Calculated properties

The V$_{O}$–V$_{Si}$ pair in quartz (SiO$_{2}$) (space group P3$_{2}$21, trigonal) (spin-1/2 center with charge -1 and roughly C1 symmetry) was studied in HSE, where its total spin population on the O atoms equals 0.99 electrons and its total spin population on the Si atoms equals 0.01 electrons.